| Formula | Symmetry | Functional | Remark | Mixing energy relative to TiVO4 and HfVO4 in the I-4m2 structure [meV per atom] |
|---|---|---|---|---|
| HfO8TiV2 | C222 | MACE-MPA-0 (machine-learned potential) | doubtful: the cell and its end members may not have kept one structure | -2.076 |